Computed values

| compound | case | method | ECN(Zr) | d_mean(Zr), bond length [angstrom] | ECN(O) | d_mean(O), bond length [angstrom] |
|---|---|---|---|---|---|---|
| P42/nmc-phase ZrO2 (tetragonal) | epitaxially strained to the (101) plane of the polar phase at -1% biaxial strain, in its own lowest-energy orientation | r²SCAN+rVV10 | 6.7 | 2.150 | 3.3 | 2.150 |